{"compound": "AlCl3 adsorbed at the bare (100) facet of ZrN", "system": "molecular adsorbate, areal density 0.73 nm⁻²", "method": "r²SCAN+rVV10", "shortest bond length between an Cl atom of the adsorbate and an Zr atom of the surface [Å]": 2.74, "shortest bond length between an Al atom of the adsorbate and an N atom of the surface [Å]": 1.84, "largest Al-Cl bond length change, adsorbed minus free molecule [Å]": 0.127}
{"compound": "atomic Cl adsorbed on hydroxylated monoclinic ZrO2(-111), with 2.3 terminal OH, 2.3 bridging OH and 2.3 H2O per nm²", "system": "coverage 0.75 per nm²", "method": "r²SCAN+rVV10", "shortest bond length between an Cl atom of the adsorbate and an Zr atom of the surface [Å]": 2.62, "shortest hydrogen bond donated by surface O-H groups, H···Cl distance [Å]": 2.32}